DFT results

[HSE06 ΔSCF on r2SCAN+rVV10 geometries] a-SiO2 with OH coverage of 4.1 nm⁻², C atom (in C4H11O2Si; bonded to 2 H, C and Si) of the adsorbed product of the step O-Si(nPr)(OMe)2* + H2O → O-Si(nPr)(OH)(OMe)* + MeOH (earlier: Si(nPr)(OMe)3 binds at O-H and loses OMe as MeOH), coverage 0.69 per nm² (remark: not checked against measurements; one small patch, and a learned potential made the glass; the surface is metastable, as it has a lower form; the product may have lower forms): core-level C 1s binding-energy shift (relative to C bonded to 2 H, C and Si in gaseous Si(nPr)(OMe)3) = -0.14 eV